r²SCAN predicts that MgK2O2(211) (space group Ibam, orthorhombic) has a γ_surf of 0.59 J m⁻².
HSE predicts that In2Se2S (space group I41md, tetragonal) has a formation energy from the elements of -0.63 eV/atom.
r2SCAN+rVV10 gives Cd4TeSe3(210) (space group P-43m, cubic) a γ_surf of 0.64 J m⁻².
GGA-PBEsol gives InCa2N (space group Cmcm, orthorhombic) an electrical resistivity of a square nanowire 8 nm wide at room temperature of 63.3 μΩ·cm.